Pa2CH2 [P-3m1] by DFT (r2SCAN) → Pa–H nearest-neighbor distance 2.30 Å, Pa–C nearest-neighbor distance 2.50 Å
NbFrCl6 [C2/c] by r2SCAN+rVV10 → Nb–Cl nearest-neighbor distance 2.36 Å, Fr–Cl nearest-neighbor distance 3.59 Å
Sn2PtPdMg2Li2 [P-4m2] by DFT (r2SCAN) → Li–Mg nearest-neighbor distance 2.78 Å, Mg–Pt nearest-neighbor distance 2.78 Å, Li–Sn nearest-neighbor distance 2.79 Å, Pd–Sn nearest-neighbor distance 2.79 Å
RhTiAs [F-43m] by DFT (r2SCAN) → Rh–As nearest-neighbor distance 2.54 Å, Ti–Rh nearest-neighbor distance 2.54 Å
Sn3Rh4Sb [Pm] by DFT (r2SCAN) → Rh–Sb nearest-neighbor distance 2.61 Å, Rh–Sn nearest-neighbor distance 2.64 Å
Nb3TeAt7 [P3m1] by r2SCAN+rVV10 → Nb–Te nearest-neighbor distance 2.71 Å, Nb–At nearest-neighbor distance 2.84 Å
Cu5Fe [Amm2] by DFT (r2SCAN) → Cu–Cu nearest-neighbor distance 2.49 Å, Fe–Fe nearest-neighbor distance 2.49 Å
Nb6EuCl18 [R-3] by r2SCAN+rVV10 → Nb–Cl nearest-neighbor distance 2.43 Å, Eu–Cl nearest-neighbor distance 2.78 Å